According to r2SCAN+rVV10, tantalum hemicarbide (0001) on aluminum nitride (0001)A, fit 2 (remark: this method failed a lab check: work of separation) has a work of separation (WoS) of 4.64 J m-2.
According to r2SCAN+rVV10, Co2MnSi(110) on SiC2N4(110) has a shortest interatomic distance across the interface of 1.93 Å and an interface dipole potential of 0.635 eV.
According to r2SCAN+rVV10 with HSE06 band edges, WSeTe on WS2 has a conduction band discontinuity ΔE_c (positive if higher in WSeTe) of 0.591 eV.
At the r2SCAN+rVV10 level, antimony trisulfide (100) on potassium bromide (110) shows a work of separation (WoS) of 0.237 J m-2, a shortest interatomic distance across the interface of 3.05 Å and an interface dipole potential of 0.628 eV.
At the DFT (r2SCAN) level, BaCuSi2BS7 [P31] shows an epitaxial strain on GaAs(111) (best simple symmetry-preserving lattice match) of 0.1 %.
According to r2SCAN+rVV10, P6/mmm NbAu2(10-11) on Fm-3m CaO(100) has a shortest interatomic distance across the interface of 2.00 Å and an interface dipole potential of 2.80 eV.
At the HSE06 + SOC level, the interface of AlP1−xSbx (x = 0.25) with aluminum phosphide, strained to AlAs0.0625P0.9375 (001) shows a conduction band discontinuity ΔE_c (positive if higher in AlP) of 0.0222 eV, a valence band discontinuity ΔE_v (positive if higher in AlP0.75Sb0.25) of 1.01 eV, a theoretical band gap of AlP0.75Sb0.25 of 1.20 eV and a theoretical band gap of AlP of 2.23 eV.
According to r2SCAN+rVV10 with HSE06 band edges, barium fluoride (111) deposited on silicon(111), fit 3 has a valence band discontinuity ΔE_v (positive if higher in BaF2) of -5.11 eV and a conduction band discontinuity ΔE_c (positive if higher in BaF2) of 2.60 eV.
At the a dielectric-dependent hybrid + SOC level, Ca0.5Pb0.5TiO3/NaTa0.25Sb0.75O3 on LaAlO3(001) (remark: this method failed a lab check: barrier for electrons) shows a conduction band discontinuity ΔE_c (positive if higher in NaTa0.25Sb0.75O3) of 0.378 eV.
At the r2SCAN+rVV10 level, ruthenium aluminide (100) on Ag2GeS3(110) (remark: this method failed a lab check: work of separation) shows a work of separation (WoS) of 3.94 J m-2.
At the r2SCAN+rVV10 level, dinickel germanide (001) on magnesium oxide (100) (remark: this method failed a lab check: work of separation) shows a work of separation (WoS) of 1.15 J m-2.
According to r2SCAN+rVV10, Fm-3m RbH(100) on Fd-3m ZnGa2O4(100) has a work of separation (WoS) of 1.02 J m-2.
According to a dielectric-dependent hybrid + SOC, the interface of KxNa1−xNbO3 (x = 0.5) with KTaxNb1−xO3 (x = 0.25), strained to K0.5Na0.5NbO3 (001) (remark: this method failed a lab check: barrier for electrons) has a conduction band discontinuity ΔE_c (positive if higher in KTa0.25Nb0.75O3) of -0.0286 eV.
According to r2SCAN+rVV10 with HSE06 band edges, antimony telluride (0001) deposited on rhombohedral alumina(0001) has a valence band discontinuity ΔE_v (positive if higher in Sb2Te3) of 2.23 eV and a conduction band discontinuity ΔE_c (positive if higher in Sb2Te3) of -5.75 eV.
At the DFT (r2SCAN) level, a film of rhodium germanide on InGaAs2(001) shows an interface energy E_int of 0.952 J m-2.
At the r2SCAN with hybrid band edges level, an a-Al2Ba2O5 gate dielectric on gallium nitride (remark: a learned potential made the glass; this method failed a lab check: barrier for electrons) shows an electron injection barrier of 1.71 eV.